First-principles data

binary-encounter-Bethe (BEB) theory on Hartree-Fock orbitals with an ωB97M-V threshold predicts that gaseous Ir(MeCp)(CO)2 (name: dicarbonyl(methylcyclopentadienyl)iridium) (remark: not checked against measurements; Hartree-Fock's electronic state may differ from DFT's) has a total electron-impact ionization cross section at 8 eV of 0.104 Å², a total electron-impact ionization cross section at 10 eV of 0.582 Å², a total electron-impact ionization cross section at 12 eV of 1.55 Å², a total electron-impact ionization cross section at 15 eV of 3.42 Å², a total electron-impact ionization cross section at 20 eV of 7.58 Å² and a total electron-impact ionization cross section at 30 eV of 14.8 Å².

binary-encounter-Bethe (BEB) theory on Hartree-Fock orbitals with an ωB97M-V threshold predicts that gaseous IrCp(cod) (name: (1,5-cyclooctadiene)(cyclopentadienyl)iridium) (remark: not checked against measurements; Hartree-Fock's electronic state may differ from DFT's) has a total electron-impact ionization cross section at 8 eV of 0.211 Å², a total electron-impact ionization cross section at 10 eV of 0.953 Å², a total electron-impact ionization cross section at 12 eV of 2.74 Å², a total electron-impact ionization cross section at 15 eV of 6.44 Å², a total electron-impact ionization cross section at 20 eV of 13.9 Å² and a total electron-impact ionization cross section at 30 eV of 25.1 Å².

binary-encounter-Bethe (BEB) theory on Hartree-Fock orbitals with an ωB97M-V threshold gives gaseous SiH(OEt)2 (name: diethoxohydridosilicon) (remark: not checked against measurements) a total electron-impact ionization cross section at 8 eV of 0.0900 Å², a total electron-impact ionization cross section at 10 eV of 0.405 Å², a total electron-impact ionization cross section at 12 eV of 0.678 Å², a total electron-impact ionization cross section at 15 eV of 1.75 Å², a total electron-impact ionization cross section at 20 eV of 5.06 Å² and a total electron-impact ionization cross section at 30 eV of 10.5 Å².

binary-encounter-Bethe (BEB) theory on Hartree-Fock orbitals with an ωB97M-V threshold predicts that gaseous IrCp(NMe3) (name: (cyclopentadienyl)(trimethylamine)iridium) (remark: not checked against measurements; Hartree-Fock's electronic state may differ from DFT's) has a total electron-impact ionization cross section at 8 eV of 1.18 Å², a total electron-impact ionization cross section at 10 eV of 2.68 Å², a total electron-impact ionization cross section at 12 eV of 4.51 Å², a total electron-impact ionization cross section at 15 eV of 7.32 Å², a total electron-impact ionization cross section at 20 eV of 13.1 Å² and a total electron-impact ionization cross section at 30 eV of 21.7 Å².